At the GGA-PBEsol level, Cu2CdSnO4 (C2/m) ((001) in-plane biaxial strain of +2%, no out-of-plane cell relaxation) (remark: doubtful) shows a distance from copper to the closest atom in its first coordination shell of 1.872 Å and a longest Cu–X distance (X = first-shell neighbor) of 1.882 Å. According to GGA-PBEsol, mohite (dicopper tin trisulfide) has a distance from copper to the closest atom in its first coordination shell of 2.271 Å and a longest Cu–X distance (X = first-shell neighbor) of 2.299 Å. At the r²SCAN level, Ag2Cu3InSn2 (Pm) shows a distance from copper to the closest atom in its first coordination shell of 2.498 Å and a longest Cu–X distance (X = first-shell neighbor) of 2.927 Å. At the GGA-PBEsol level, Ni3Cu5 (Cm) shows a distance from copper to the closest atom in its first coordination shell of 2.466 Å and a longest Cu–X distance (X = first-shell neighbor) of 2.527 Å.